Calculations on AlB3N4 (space group Imm2) with GFN1-xTB (tight binding) (remark: doubtful: it relaxed to a cell whose proportions differ from the given one's by over 8%) yield an effective mass of electrons of 1.22 m_0.

With PBE+D3(BJ), we obtain for InGa2P3 (space group I-4m2) (+4.5% shear strain between [100] and [001]) (remark: doubtful) an effective mass of electrons of 0.19 m_0.

With DFT-LDA, we obtain for ordered W0.25Mo0.75Te2 (space group Imm2) (+2.4% [010] uniaxial strain, lateral dimensions fixed) (remark: doubtful) an effective mass of electrons of 0.51 m_0.

Calculations on ordered Ga0.5Al0.5N (space group P3m1) with GLLB-SC yield an effective mass of electrons of 0.27 m_0.

With DFT (PBEsol), we obtain for niobium vanadium oxide (NbVO5) (space group Cm) (biaxially strained by -1.2% in the (001) plane) an effective mass of electrons of 1.33 m_0.

Calculations on gadolinium oxytelluride (Gd2O2Te) (space group I4/mmm) with r2SCAN meta-GGA yield an effective mass of electrons of 2.89 m_0.

With WC, we obtain for ScNiP (space group F-43m) an effective mass of electrons of 1.13 m_0.

With rSCAN, we obtain for ordered Zr0.5Ti0.5O2 (space group P-4m2) (remark: doubtful) an effective mass of electrons of 1.16 m_0.